First-principles data

Crystal  Space group  Case  Method  Remark  Result
theta-Al2O3  C2/m  vacancy of O next to interstitial H, charge -1, at a 3-fold site of O, Cs symmetry, local vibrational mode: the 2nd highest of 3  PBEsol at r2SCAN's lattice  -  harmonic vibrational frequency 1640 cm⁻¹
ZnCl$_{2}$⁻ formation from gaseous ZnCl$_{2}$(PH$_{3}$) by electron-induced dipolar dissociation with loss of PH$_{3}$⁺  -  -  PBE0-D3(BJ)//ωB97X-D3(BJ)  not checked against measurements  0 K thermochemical threshold energy 9.04 eV
wurtzite-type Al$_{0.75}$Sc$_{0.25}$N with yttrium substituted on 16.7% of the cation sites  -  zero pressure, one Al$_{28}$Sc$_{12}$Y$_{8}$N$_{48}$ SQS  DFT-r2SCAN  -  c-axis longitudinal speed of sound under open-circuit conditions 8.05 km s⁻¹
gas-phase reaction PdCl2(cod) → PdCl(cod) + Cl  -  cod: 1,5-cyclooctadiene  a collision-limit estimate on r2SCAN-D4//PBE0-D3(BJ)  not checked against measurements  log10(k∞,max/s⁻¹) at 200 °C -15.7; log10(k∞,max/s⁻¹) at 300 °C -9.9; log10(k∞,max/s⁻¹) at 400 °C -5.8
amorphous indium-gallium oxide (1:5 In:Ga)  -  In atom (bonded to 6 O; 3.86 Å from the defect) at interstitial H (charge -1; as a hydroxyl; nearest metals Ga at 2.5 Å, Ga at 2.5 Å, Ga at 2.7 Å, Ga at 3.0 Å and Ga at 3.1 Å)  HSE06 on r2SCAN geometries  such values missed their lab check, which had only other elements; a learned potential made the glass; metals trap two of the electrons, and in HSE06 such forms are almost never as stable as charge +1; includes a lasting rearrangement of the glass  indium-115 quadrupolar coupling C_Q 135 MHz
[CoCl$_{3}$(OH)]²⁻ in aqueous solution  -  tetrahedral, quartet  B3LYP-D4/C-PCM with 12 explicit outer waters  -  average Co–Cl bond length 2.338 Å; d$_{avg}$(Co–OH) 1.941 Å; number of solute–outer water hydrogen bonds with the solute as donor 1; total number of HBs accepted from the outer solvating waters 8
OH-terminated amorphous InGaZnO$_{4}$ (6.9 OH/nm²)  -  reaction O-InCl2* + H2O → O-InCl(OH)* + HCl (co-reactant's ligand exchange; following O-H* + InCl3 → O-InCl2* + HCl; the grafted In is bonded to three O of the surface), 1.16 nm² supercell  r2SCAN+rVV10  one patch of a glass that a learned potential made  d(In-O) of the new bond, product 2.11 Å
gas-phase dissociation GaH(OtBu) → GaH + OtBu  -  -  PBE0-D3(BJ)//ωB97X-D3(BJ)  not checked against measurements  bond dissociation energy at 0 K 2.38 eV